When MgHfN2 (space group I41/amd) (temperature: 750) is calculated with r²SCAN, the lattice thermal conductivity along c at 750 K by the Boltzmann equation in r2SCAN is 4.97 W/(m K).